First-principles data

Q: What does GGA-PBEsol give for CP2 (space group Pa-3)?
A: The mean density of states in a window of roughly ±0.4 eV centred on E_F is 0.419 states/eV per atom.

Q: What does GGA-PBEsol give for FeNiO2 (space group C2/m) (remark: doubtful: the average over energy may be far from the value at the Fermi level itself, and can even change the other way)?
A: The mean density of states in a window of roughly ±0.4 eV centred on E_F is 0.732 states/eV per atom.

Q: What does optB88-vdW give for Co2Ni3Si10 (space group Immm) (uniaxial strain ε = +1.6% along [010])?
A: The mean density of states in a window of roughly ±0.4 eV centred on E_F is 0.172 states/eV per atom.

Q: What does WC give for TaWB4 (space group P-6m2)?
A: The mean density of states in a window of roughly ±0.4 eV centred on E_F is 0.229 states/eV per atom.

Q: What does r2SCAN meta-GGA give for IrO2 (space group Pa-3)?
A: The mean density of states in a window of roughly ±0.4 eV centred on E_F is 0.616 states/eV per atom, the VRH shear modulus G is 156.9 GPa, the Hill Young's modulus E_H is 405.7 GPa, the ΔE relative to the rutile structure is 86.79 meV atom⁻¹, the Poisson's ratio from the Hill-averaged bulk and shear moduli is 0.293 and the polycrystalline longitudinal sound velocity is 6.468 km s⁻¹.

Task: estimate the GGA-PBEsol result for W5Ge3 (space group P6_3/mcm).
Answer: mean density of states in a window of roughly ±0.4 eV centred on E_F 0.692 states/eV per atom, VRH shear modulus G 86.29 GPa, Hill Young's modulus E_H 232.5 GPa, stiffness matrix element C11 392.8 GPa, stiffness matrix element C12 224.2 GPa and stiffness matrix element C13 157.2 GPa

Task: estimate the r2SCAN meta-GGA result for Mo5B6 (space group Cmmm).
Answer: mean density of states in a window of roughly ±0.4 eV centred on E_F 0.370 states/eV per atom

Task: estimate the r²SCAN+rVV10 result for KNb4O5F (space group P4/mmm) (strained +1.8% in shear between [100] and [001]).
Answer: mean density of states in a window of roughly ±0.4 eV centred on E_F 0.203 states/eV per atom

Task: estimate the GGA-PBEsol result for Pt3NiGe2Si2 (space group Pm) (+2.4% [001] uniaxial strain, lateral dimensions fixed).
Answer: mean density of states in a window of roughly ±0.4 eV centred on E_F 0.309 states/eV per atom, ΔE vs. the undeformed cell 5.987 meV atom⁻¹ and uniaxial stress (+ tensile, − compressive) 5.198 GPa

Task: estimate the GGA-PBE result for CoWP (space group Pnma) (+1.5% shear strain between [100] and [010]) (remark: doubtful: the average over energy may be far from the value at the Fermi level itself, and can even change the other way).
Answer: mean density of states in a window of roughly ±0.4 eV centred on E_F 0.637 states/eV per atom

Task: estimate the GGA-PBE result for W3MoGeSi7 (space group I4mm).
Answer: mean density of states in a window of roughly ±0.4 eV centred on E_F 0.156 states/eV per atom

Task: estimate the GGA-PBE result for CdMnSe2 (space group R-3m).
Answer: mean density of states in a window of roughly ±0.4 eV centred on E_F 0.147 states/eV per atom and maximum site-projected spin moment 4.255 Bohr magnetons

Task: estimate the GGA-PBE result for Nb3W3C5 (space group Cm) (uniaxial strain ε = +2.4% along [100]).
Answer: mean density of states in a window of roughly ±0.4 eV centred on E_F 0.413 states/eV per atom, ΔE vs. the undeformed cell 6.662 meV atom⁻¹ and uniaxial stress (+ tensile, − compressive) 7.890 GPa

Q: What does GGA-PBEsol give for Ta4AlC3 MAX phase (biaxially strained by +1.2% in the (0001) plane)?
A: The mean density of states in a window of roughly ±0.4 eV centred on E_F is 0.293 states/eV per atom, the ΔE vs. the undeformed cell is 5.616 meV atom⁻¹ and the ⟨σ_∥⟩ (tension positive) is 6.030 GPa.

Q: What does GGA-PBE give for RuCo4Si10 (space group C2/m) (4 GPa)?
A: The mean density of states in a window of roughly ±0.4 eV centred on E_F is 0.321 states/eV per atom.

Task: estimate the GGA-PBE result for Ni5S8 (space group C2/m) (biaxially strained by -2% in the (001) plane).
Answer: mean density of states in a window of roughly ±0.4 eV centred on E_F 0.575 states/eV per atom, ΔE vs. the undeformed cell 5.363 meV atom⁻¹ and ⟨σ_∥⟩ (tension positive) -2.622 GPa

Q: What does rev-vdW-DF2 give for TaTi2C2Si (space group P3m1)?
A: The mean density of states in a window of roughly ±0.4 eV centred on E_F is 0.333 states/eV per atom.

Q: What does GGA-PBEsol give for WSeO6 (space group P6/mmm)?
A: The mean density of states in a window of roughly ±0.4 eV centred on E_F is 0.317 states/eV per atom.

Q: What does DFT-LDA give for CoNi2Al3 (space group P4/mmm) (biaxially strained by -1% in the (001) plane)?
A: The mean density of states in a window of roughly ±0.4 eV centred on E_F is 0.480 states/eV per atom, the maximum site-projected spin moment is 0.000 Bohr magnetons, the ΔE vs. the undeformed cell is 1.291 meV atom⁻¹ and the ⟨σ_∥⟩ (tension positive) is -1.988 GPa.

Q: What does GGA-PBE give for NbWTi2O8 (space group Cm)?
A: The mean density of states in a window of roughly ±0.4 eV centred on E_F is 0.166 states/eV per atom.

Q: What does r2SCAN meta-GGA give for Mo5Ge3 (space group I4/mcm)?
A: The mean density of states in a window of roughly ±0.4 eV centred on E_F is 0.607 states/eV per atom.

Q: What does GGA-PBE give for TiNb4VN6 (space group Pmm2) (at 8 GPa)?
A: The mean density of states in a window of roughly ±0.4 eV centred on E_F is 0.512 states/eV per atom.

Q: What does PBE+D3 give for Ca3LaGe8 (space group P-4m2)?
A: The mean density of states in a window of roughly ±0.4 eV centred on E_F is 0.323 states/eV per atom.

Q: What does vdW-DF2 give for Sn4S3Se2Te3 (space group Pm) (uniaxial strain ε = -2.4% along [010])?
A: The mean density of states in a window of roughly ±0.4 eV centred on E_F is 0.325 states/eV per atom.

Task: estimate the GGA-PBE result for Sn2WMoS8 (space group Pmm2).
Answer: mean density of states in a window of roughly ±0.4 eV centred on E_F 0.323 states/eV per atom

Q: What does r2SCAN meta-GGA give for δ-molybdenum mononitride (space group P6_3mc) (biaxially strained by +1.2% in the (0001) plane)?
A: The mean density of states in a window of roughly ±0.4 eV centred on E_F is 0.371 states/eV per atom.

Q: What does r2SCAN meta-GGA give for Co2PdNiP2 (space group P-62m)?
A: The mean density of states in a window of roughly ±0.4 eV centred on E_F is 0.488 states/eV per atom.

Task: estimate the MS2 result for TaMo3S5Te3 (space group Pm) (+2.4% uniaxial strain along [100], other dimensions held).
Answer: mean density of states in a window of roughly ±0.4 eV centred on E_F 0.302 states/eV per atom

Task: estimate the GGA-PBE result for Ta2WSi3C6 (space group P3m1).
Answer: mean density of states in a window of roughly ±0.4 eV centred on E_F 0.349 states/eV per atom

Q: What does AM05 give for Hf2Zr3TaN6 (space group P3m1) (biaxially strained by -4.5% in the (0001) plane, cell otherwise fixed)?
A: The mean density of states in a window of roughly ±0.4 eV centred on E_F is 0.284 states/eV per atom, the ΔE vs. the undeformed cell is 108.5 meV atom⁻¹ and the ⟨σ_∥⟩ (tension positive) is -37.51 GPa.

Task: estimate the LAK result for PtHgIn (space group P3m1) (P3m1 order with 33% unlike pairs).
Answer: mean density of states in a window of roughly ±0.4 eV centred on E_F 0.349 states/eV per atom

Task: estimate the GFN1-xTB (tight binding) result for TaMo3Se8 (space group Imm2).
Answer: mean density of states in a window of roughly ±0.4 eV centred on E_F 0.309 states/eV per atom